e + TiF2Cl2 → F + TiFCl2+ + 2e (dissociative ionization, gas phase) | ωB97M-V//ωB97X-D3(BJ) (remark: not checked against measurements) | thermochemical onset at 0 K 14.62 eV
gas-phase dissociative ionization e⁻ + Zr(CH2SiMe3)Cl3 → Zr(CH2SiMe3)Cl2⁺ (rearranged) + Cl + 2 e⁻ | B2GP-PLYP-D3(BJ)//ωB97X-D3(BJ) (remark: not checked against measurements) | thermochemical onset at 0 K 11.02 eV
e + C2H3 → H + C2H2+ + 2e (dissociative ionization, gas phase), parent molecule: vinyl radical | ωB97M-V//ωB97X-D3(BJ) (remark: not checked against measurements) | thermochemical onset at 0 K 12.69 eV
F⁻ + HfO⁺ ion-pair channel of gas-phase HfOF under electron impact | ωB97M-V//ωB97X-D3(BJ) (remark: not checked against measurements) | thermochemical onset at 0 K 10.36 eV
the gas-phase ion-pair formation e⁻ + BHMe2 → BMe2⁺ + H⁻ + e⁻ | B2GP-PLYP-D3(BJ)//ωB97X-D3(BJ) (remark: not checked against measurements) | thermochemical onset at 0 K 9.83 eV
gas-phase dissociative electron attachment e⁻ + MoCl3(OtBu) → MoCl2(OtBu) + Cl⁻ | ωB97M-V//ωB97X-D3(BJ) (remark: not checked against measurements) | thermochemical onset at 0 K -0.24 eV
the gas-phase dissociative ionization e⁻ + RuCp(allyl)(CO) → RuCp(allyl) + CO⁺ + 2 e⁻ | B2GP-PLYP-D3(BJ)//ωB97X-D3(BJ) (remark: not checked against measurements) | thermochemical onset at 0 K 16.37 eV
the gas-phase ion-pair formation e⁻ + SiMe2(nBu) → SiMe(nBu)⁺ + CH3⁻ + e⁻ | r2SCAN-D4//ωB97X-D3(BJ) (remark: not checked against measurements) | thermochemical onset at 0 K 9.72 eV
gas-phase dissociative electron attachment e⁻ + Nb(NMe2)4 → Nb(NMe2)3 + NMe2⁻ | r2SCAN-D4//ωB97X-D3(BJ) (remark: not checked against measurements) | thermochemical onset at 0 K 2.93 eV
gas-phase dissociative ionization e⁻ + MoMeF → MoMe + F⁺ + 2 e⁻ | ωB97M-V//ωB97X-D3(BJ) (remark: not checked against measurements) | thermochemical onset at 0 K 22.66 eV
gas-phase dissociative electron attachment e⁻ + GeCl2(NEt2) → GeCl(NEt2)⁻ + Cl | r2SCAN-D4//ωB97X-D3(BJ) (remark: not checked against measurements) | thermochemical onset at 0 K 1.59 eV
the gas-phase dissociative ionization e⁻ + NbO(OH)2 → NbO(OH) + OH⁺ + 2 e⁻ | CCSD(T)//ωB97X-D3(BJ) (remark: not checked against measurements; some of this molecule's thresholds have a large triples correction) | thermochemical onset at 0 K 18.35 eV
e + MnOCl → O + MnCl+ + 2e (dissociative ionization, gas phase) | CCSD(T)//ωB97X-D3(BJ) (remark: not checked against measurements) | thermochemical onset at 0 K 11.84 eV
gas-phase dissociative ionization e⁻ + Pd(acac) → Pd⁺ + acac + 2 e⁻, acac: acetylacetonato | B2GP-PLYP-D3(BJ)//ωB97X-D3(BJ) (remark: not checked against measurements) | thermochemical onset at 0 K 10.95 eV
H⁻ + MoOCl⁺ ion-pair channel of gas-phase Mo(O)HCl under electron impact | B2GP-PLYP-D3(BJ)//ωB97X-D3(BJ) (remark: not checked against measurements) | thermochemical onset at 0 K 10.58 eV
the gas-phase dissociative ionization e⁻ + SnH2(C2H4) → SnH(C2H4)⁺ + H + 2 e⁻ | B2GP-PLYP-D3(BJ)//ωB97X-D3(BJ) (remark: not checked against measurements) | thermochemical onset at 0 K 9.05 eV
the gas-phase dissociative electron attachment e⁻ + TeCl(NCO) → TeCl + NCO⁻ | PBE0-D3(BJ)//ωB97X-D3(BJ) (remark: not checked against measurements) | thermochemical onset at 0 K -0.93 eV
e + GaH(OH)2 → H + Ga(OH)2+ + 2e (dissociative ionization, gas phase) | ωB97M-V//ωB97X-D3(BJ) (remark: not checked against measurements) | thermochemical onset at 0 K 11.14 eV
the gas-phase ion-pair formation e⁻ + PFBr2 → PBr2⁺ + F⁻ + e⁻ | r2SCAN-D4//ωB97X-D3(BJ) (remark: not checked against measurements) | thermochemical onset at 0 K 9.99 eV
gas-phase electron-impact dissociative ionization VCl3I + e⁻ → I⁺ + VCl3 + 2e⁻ | ωB97M-V//ωB97X-D3(BJ) (remark: not checked against measurements; unsure, as CCSD(T) disagrees; includes a large, rough spin-orbit shift) | thermochemical onset at 0 K 11.68 eV
the gas-phase dissociative ionization e⁻ + MoO2Cl(NEtMe) → MoOCl(NEtMe)⁺ + O + 2 e⁻ | ωB97M-V//ωB97X-D3(BJ) (remark: not checked against measurements) | thermochemical onset at 0 K 13.68 eV
e + GeH3F → F + GeH3+ + 2e (dissociative ionization, gas phase) | ωB97M-V//ωB97X-D3(BJ) (remark: not checked against measurements) | thermochemical onset at 0 K 13.22 eV
gas-phase dissociative ionization e⁻ + SiH2(nPr) → SiH(nPr) + H⁺ + 2 e⁻ | CCSD(T)//ωB97X-D3(BJ) (remark: not checked against measurements) | thermochemical onset at 0 K 16.45 eV
the gas-phase ion-pair formation e⁻ + MoO2I2 → MoO2I⁺ + I⁻ + e⁻ | PBE0-D3(BJ)//ωB97X-D3(BJ) (remark: not checked against measurements) | thermochemical onset at 0 K 8.93 eV
Zr⁻ production from gas-phase ZrS by electron attachment with S atom loss | ωB97M-V//ωB97X-D3(BJ) (remark: not checked against measurements; a ground state's spin is unsure; spin-contaminated; an atom's spin-orbit lowering may be too small) | thermochemical onset at 0 K 5.16 eV
dissociative electron attachment to gas-phase V(OH)4 producing V(OH)3⁻ and OH | PBE0-D3(BJ)//ωB97X-D3(BJ) (remark: not checked against measurements) | thermochemical onset at 0 K 2.94 eV
e + RuOCl → Cl + RuO+ + 2e (dissociative ionization, gas phase) | CCSD(T)//ωB97X-D3(BJ) (remark: not checked against measurements; some of this molecule's thresholds have a large triples correction; a ground state's spin is unsure; spin-contaminated) | thermochemical onset at 0 K 12.14 eV
dissociative electron attachment to gas-phase Si(CF3)F2 producing SiF2⁻ and CF3 | CCSD(T)//ωB97X-D3(BJ) (remark: not checked against measurements) | thermochemical onset at 0 K 1.15 eV
dissociative electron attachment to gas-phase SF5Br yielding SF4Br⁻ + F | B2GP-PLYP-D3(BJ)//ωB97X-D3(BJ) (remark: not checked against measurements) | thermochemical onset at 0 K -0.69 eV
O⁻ + WCl2⁺ ion-pair channel of gas-phase WOCl2 under electron impact | ωB97M-V//ωB97X-D3(BJ) (remark: not checked against measurements; a ground state's spin is unsure) | thermochemical onset at 0 K 14.15 eV
dissociative electron attachment to gas-phase SiOI yielding SiI⁻ + O | B2GP-PLYP-D3(BJ)//ωB97X-D3(BJ) (remark: not checked against measurements) | thermochemical onset at 0 K 4.21 eV
the gas-phase dissociative electron attachment e⁻ + TaHF4 → TaF4 + H⁻ | ωB97M-V//ωB97X-D3(BJ) (remark: not checked against measurements) | thermochemical onset at 0 K 2.14 eV